Calculated properties

According to DFT (r2SCAN), GdNi2Cd (#51) has a density of 9.12 g/cm³, an energy above competing phases of 4 meV/atom, a cohesive energy of 3.92 eV/atom and a states at Fermi level of 0.68 per eV per atom.
At the DFT (r2SCAN) level, Li3Rh2In3 (#160) shows a density of 7.28 g/cm³, an energy above competing phases of -16 meV/atom, a cohesive energy of 3.32 eV/atom and a states at Fermi level of 0.40 per eV per atom.